Calculated properties

Calculations on B on Si's site in 3C-SiC [F-43m] (charge -1, no free-carrier scattering, 1e20 defects/cm³) with PBEsol (partly with r2SCAN force constants) + T-matrix and Boltzmann transport (remark: the same calculation in r2SCAN missed its lab check on dopants that give free carriers; the defect's scattering is probably a little low) yield a lattice thermal conductivity κL at 300 K including only the force-constant perturbation of the defect of 432 W/m-K.